Calculated properties

Formula; Case; Method; Ground-state Bader charge of W [e]; Bader charge of W with the core hole (hole charge included) [e]; Initial-state W 4f7/2 CLS range over like atoms (max − min) [eV]
bare W(110); "surface W atom (bonded to 10 W, and to N of the adsorbate; 0.1 Å above the adsorbate-free surface's top heavy atom; one of 3 alike) beside intact adsorbed benzotriazole, coverage 0.88 per nm²"; r2SCAN on r2SCAN+rVV10 geometries; 0.25; -0.32; 0.08